First-principles data

AgPd8ZnZr2 (space group I4mm) (middle pair) was studied in HSE06 hybrid DFT, where its electronic density of states near the Fermi level (within about 0.4 eV) equals 0.157 states/eV per atom. BrClZr (space group P2_1/m) was studied in r2SCAN+D3(BJ)-ATM, where its ΔH_f equals -1.82 eV atom⁻¹. The (110) surface of Rh4PdAl5 (space group P4/mmm) (6.3 Å film) was studied in r2SCAN meta-GGA, where its electronic density of states near the Fermi level (within about 0.2 eV) equals 0.518 states/eV per atom. SSeTe2Zn4 (space group I-42m) was studied in DFT-LDA, where its volume per atom equals 24.1 Å3/atom. The (010) surface of ZnGaSnSb3 (space group Imm2) (8.9 Å film) was studied in HSE12+SOC, where its calculated bandgap energy equals 0.61 eV. Within optPBE-vdW, a MgPd4Sn2Y(10-10) slab (space group R-3m) (5.3 Å thick film) is found to have a WF of 4.02 eV. Within MACE-MPA-0 (machine-learned potential), a Fe2Ge(110) slab (space group I4/mmm) (10.8 Å thick film) is found to have a surface energy γ of 1.17 J/m2. Al4Co3Mn (space group P4/mmm) was studied in SOGGA, where its electronic density of states near the Fermi level (within about 0.4 eV) equals 0.524 states/eV per atom, its spin polarization near the Fermi level equals -16.96 % and its largest on-site spin moment equals 1.953 μB. Within PET-MAD-S 1.6+D3(BJ) (machine-learned potential), ordered Ba0.25Sr0.75S (space group P4/mmm) is found to have a softest optical mode frequency at q = 0 (negative if unstable) of 56.14 1/cm. Hf at the Sn position (HfSn) in cubic barium stannate (space group Pm-3m) (1 out of 8) was studied in HSE06 hybrid DFT (remark: doubtful: it includes the strain energy of another functional's geometry), where its substitutional energy equals -6.28 eV. Nb at the W position (NbW) (site 2 of 4) in Ni3W4 (space group P1) (1 out of 16) was studied in HSE06 hybrid DFT, where its electronic density of states near the Fermi level (within about 0.4 eV) equals 0.625 states/eV per atom. Within SCAN+rVV10, a neutral Pt monovacancy (VPt) (5-fold site) in As4La2Pt3Ru (space group P-4m2) (30-atom cell, chemical potentials of the pure elements) (remark: doubtful: it includes the strain energy of another functional's geometry) is found to have a defect formation energy of 2.17 eV. A neutral K antisite on the La site (KLa) in KLaO6Ti2 (space group Imm2) (40-atom cell, chemical potentials of the pure elements) was studied in DFT (PBEsol) (remark: doubtful), where its defect formation energy equals 7.31 eV. a CGeSi2(110) slab (space group Fmm2) (4.9 Å thick film) was studied in HSE06 hybrid DFT (remark: doubtful: it includes the strain energy of another functional's geometry), where its surface energy γ equals 1.29 J/m2. YGeS (space group P4/nmm) was studied in mBEEF (remark: doubtful: it includes the strain energy of another functional's geometry), where its ΔH_f equals -1.46 eV atom⁻¹. an Ir4ScY3(110) slab (space group P4/mmm) (11.6 Å thick film) was studied in vdW-DF2 (remark: doubtful), where its electronic density of states near the Fermi level (within about 0.2 eV) equals 0.835 states/eV per atom.